Simulation summary

Calculations on AgAlF₆ in R3̄ with PBEsol+SOC (remark: doubtful: a missing or small moment may come from starting with too little spin, or none) yield a density of states within about 0.2 eV of the Fermi level of 1.317 states/eV per atom.

With MACE-MPA-0 (machine-learned potential), we obtain for Pt₅Cd in P4/mmm a formation energy of -0.10 eV/atom.

With DFT (r2SCAN), we obtain for Lu₂In in P6₃/mmc a resistivity times mean free path, ρλ (along c) of 10.19 10⁻¹⁶ Ω m².

Calculations on HfPd5Al in P4/mmm with M11-L yield a density of states within about 0.2 eV of the Fermi level of 0.175 states/eV per atom.

With DFT-PBEsol, we obtain for PbGe₂ in I4₁/amd an elastic constant C33 of 68.80 GPa, an elastic constant C44 of 31.18 GPa, a Poisson's ratio (Hill average) of 0.288, a longitudinal speed of sound in a polycrystal of 3.393 km/s, a transverse speed of sound in a polycrystal of 1.850 km/s and an elastic Debye temperature of 201.0 K.

Calculations on Pb₃GeSe₄ in P4/mmm with r2SCAN+SOC yield a volume of 27.7 Å³/atom.

With HSE12, we obtain for Mg₂Zn₂S₃Se in P3m1 a calculated band gap of 3.62 eV.

Calculations on CaAlGaSe₄ in Ama2 with rev-vdW-DF2 yield an electron effective mass of 0.43 m_e.

With rVV10, we obtain for Ag₂WSe₄ in I4̄2m a formation energy of -0.15 eV/atom.

With hybrid DFT (HSE06), we obtain for V7Cr in I4/mmm a volume of 12.8 Å³/atom.

Calculations on Na₂ScInI₆ in R3 with PET-OMat-S (machine-learned potential) yield a shear modulus (Hill average) of 5.01 GPa, a Young's modulus (Hill average) of 13.28 GPa, an elastic constant C11 of 18.99 GPa, an elastic constant C12 of 9.55 GPa, an elastic constant C13 of 9.69 GPa and an elastic constant C33 of 19.08 GPa.

Calculations on Ba₂Zn₂SiGa in P6̄m2 with DFT (r2SCAN) yield a density of 5.013 g/cm³, a mean distance to the nearest neighbour of 2.853 Å, a lattice constant a of 4.371 Å, a lattice constant c of 10.08 Å and a mean distance from the Ga site to its 3 nearest neighbours of 2.523 Å.

Calculations on Ta₂N in P6₃/mmc (lattice fixed to that of Re₂N) with DFT (r2SCAN) yield a density of states within about 0.2 eV of the Fermi level of 0.406 states/eV per atom.

Calculations on FrYTe₂ in P6₃/mmc with mBEEF yield a formation energy of -1.58 eV/atom.

Calculations on hcp Ar in P63/mmc (at 8 GPa) with rVV10 yield a volume of 22.7 Å³/atom.

Calculations on VTaNb in P3m1 (on the lattice of TiTaNb) with DFT-PBEsol yield a resistivity at 300 K of 42.3 μΩ cm.

With DFT-PBEsol, we obtain for HfTi₂InC in P4/mmm a density of states within about 0.4 eV of the Fermi level of 0.711 states/eV per atom.

Calculations on LaBiRuAlO₆ in R3 (6 GPa) with DFT-PBEsol yield a density of states within about 0.2 eV of the Fermi level of 0.432 states/eV per atom, a spin polarisation near the Fermi level of -81.67 % and a largest spin moment on one atom of 0.597 μB.

With hybrid DFT (HSE06), we obtain for TiZr₂MoN₄ in P3m1 a magnetic moment of 0.19 μB/atom.

Calculations on MnGa in P2₁3 with r2SCAN+rVV10 yield a magnetic moment of 1.58 μB/atom.

Calculations on bcc Mo ([001] axis strained by +3%, remaining dimensions unchanged) with PET-MAD-S 1.6 (machine-learned potential) yield an energy relative to the unstrained cell of 13.10 meV/atom and a uniaxial stress, positive in tension of 8.904 GPa.

Calculations on TaNbPt₁₀ in C2/m with DFT-PBEsol yield a density of states within about 0.4 eV of the Fermi level of 0.749 states/eV per atom, a highest zone-centre vibration of the computed cell of 194.3 cm⁻¹ and an energy of mixing from NbPt5 and TaPt5 in the Cmmm structure of 0.022 meV/atom.

With DD-r2SCANH, we obtain for wurtzite-stannite Cu₂CdSiS₄ a calculated band gap of 2.55 eV. Measurements on it find a band gap of 2.45 eV (wurtz-stannite, 300 K, indirect).

Calculations on Ga₅As₄Sb in R3m (6 GPa) with MS2 yield a calculated band gap of 0.30 eV.

Calculations on RbCdYBr₆ in P312 with r2SCAN+D3(BJ)-ATM yield a volume of 36.8 Å³/atom.

Calculations on KLiS in P6̄m2 with DFT (r2SCAN) yield a volume of 22.9 Å³/atom.

With DFT-PBEsol, we obtain for Zn3CdO2S2 in C2 (+2% biaxial strain in the (001) plane) (remark: doubtful) a static dielectric constant of 11.5.

With DFT-PBEsol, we obtain for SrSnTe2 in R-3m (remark: doubtful) a mean electronic relative permittivity of 11.69, a mean lattice thermal conductivity at 300 K of 2.703 W/(m K), a lattice thermal conductivity across the c axis at 300 K of 2.556 W/(m K), a lattice thermal conductivity along the c axis at 300 K of 2.998 W/(m K), a mean lattice thermal conductivity at 300 K with a single isotope of each element of 2.737 W/(m K) and a long-wavelength refractive index (mean over directions) of 3.420.

With SCAN, we obtain for WMoSiGe₃ in Amm2 a formation energy of -0.12 eV/atom.

With DFT (r2SCAN), we obtain for Ti₂Ge₅C₇ in R3m (-1.2% equibiaxial strain in (0001)) a static dielectric constant of 15.0.

With DFT (LDA), we obtain for MoO₂Cl₂ in Pmc2₁ a volume of 22.2 Å³/atom.

Calculations on Y₄In₃GaSe₂ in Pm (+2.4% [010] uniaxial strain) with hybrid DFT (HSE06) yield a calculated band gap of 0.00 eV.